With DFT-PBEsol, we obtain for a neutral Al vacancy in Sc3AlN4 (R-3m) (32-atom cell) a mean outward displacement of first-shell atoms from the defect site of 0.120 Å and a largest displacement of a host atom of 0.122 Å. Calculations on a neutral vacancy on the Ti sublattice (VTi) in Ti₂CoNiSi₈ (Cmmm, #65) (24-atom cell) with DFT-PBE yield a mean outward displacement of first-shell atoms from the defect site of -0.046 Å and a largest displacement of a host atom of 0.107 Å. Calculations on a neutral Si-on-Au antisite defect (SiAu) in CoAuSi₄ (C2/m, #12) (under -0.8% of biaxial strain in the (10-10) plane (on the ordered crystal's own axes), 24-atom cell) with DFT-PBE yield a mean outward displacement of first-shell atoms from the defect site of -0.042 Å and a largest displacement of a host atom of 0.072 Å. With DFT-PBE, we obtain for a neutral vacancy on the As sublattice (VAs) (next to 4 In) in InGaAs₂ (P3m1, #156) (32-atom cell) a mean outward displacement of first-shell atoms from the defect site of -0.060 Å and a largest displacement of a host atom of 0.623 Å.